Cl-terminated Si(100)-(2×1) (one Cl per dimer atom), one impact of a neutral 75 eV Ar atom, incidence normal to the surface, impact site 0.1 Å from the uppermost Si atom, passing 0.75 Å from Cl sitting 1.9 Å above the top and 0.10 Å from Si sitting at the top, target at 0 K / RPBE on r²SCAN geometries (remark: not checked against measurements; not converged with the k-mesh; a longer run might end differently; one trajectory, not a mean) / lasting energy change (of the relaxed slab and whatever left it, at rest, over the untouched slab and the free projectile): 10.61 eV